First-principles data

Ba2AuO2Br [R-3m, No. 166] by LDA (remark: doubtful) → hole mass (harmonic mean over directions) 4.177 m_e